DFT results

Formula	Space group	Theory	Remark	Magnetic moment [μB/atom]
Ca3Mg8Rh4	Fm-3m	r2SCAN	-	0.00
Ag$_{20}$Ge$_{10}$OS$_{20}$	P$\bar{1}$	HSE06	-	0.00
Mn$_{2}$ScSbO$_{6}$	P1	r2SCAN+U	-	0.00
PbCu$_{16}$Be$_{7}$Ge$_{7}$SiSe$_{32}$	P$\bar{4}$2m	HSE06	-	0.00
aluminum uranium tungsten oxide Al$_{8}$UW$_{11}$O$_{48}$	P2	r2SCAN	-	0.00
Ac3Cu3P4	R-3m	r2SCAN	-	0.00
WO3	Pnma	r2SCAN+rVV10	-	0.00
CsTa26S4	P4/mmm	r2SCAN	-	0.00
zirconium beryllium carbide Zr$_{2}$Be$_{2}$C$_{3}$	R$\bar{3}$m	r2SCAN	-	0.00
half-Heusler TiCoSb	F$\bar{4}$3m	r2SCAN	-	0.00
uranium aluminum carbide U$_{2}$AlC	P6$_{3}$/mmc	r2SCAN	-	0.00
NdSbO$_{4}$	C2/c	r2SCAN	4f moments left out	0.00
Li2Si4O9	Pbcn	r2SCAN+rVV10	-	0.00
La$_{3}$WO$_{6}$(BO$_{3}$)	P6$_{3}$	r2SCAN	-	0.00
Zn3CrO6	P-421m	r2SCAN+rVV10	-	0.00
tin selenide Sn$_{2}$Se$_{3}$	Pnma	r2SCAN+rVV10	-	0.00
chalcopyrite InAlAs$_{2}$	-	r2SCAN	-	0.00
BeRh2O4	Pnma	r2SCANh	-	0.00
CoAsP	P2$_{1}$/c	r2SCAN	-	0.00
Fe-Co-Al compound Fe$_{2}$CoAl$_{8}$	C2/m	r2SCAN	-	0.00
hafnium indium nitride Hf$_{2}$In$_{2}$N	P$\bar{3}$m1	r2SCAN	-	0.00
Nb-Ru compound Nb$_{5}$Ru$_{3}$	Im$\bar{3}$m	r2SCAN	-	0.00
Sc$_{2}$Hf$_{5}$Zr$_{3}$C$_{5}$N$_{5}$	P2/c	r2SCAN	-	0.00
Pd-Pt-Ag compound PdPtAg	P$\bar{3}$m1	r2SCAN	-	0.00